DFT results

## (101)-oriented alpha-cristobalite SiO2 with 4.9 Q3 Si-OH surface sites per nm², band of the O-H stretch of hydrogen-bonded OH bonded to Hf and Si (one mode per cell) at the reacting site before the step O-HfCl3* + H2 → O-HfHCl2* + HCl (earlier: HfCl4 binds at O-H and loses Cl as HCl), in-plane cell area of 1.6 nm²
rev-vdW-DF2 results
mean length of the stretching bonds: 0.990 Å